Simulation summary

DFT (PBEsol) run on Cd2MgZn3S6 (space group No. 1) finished: ΔH_f = -0.9 eV atom⁻¹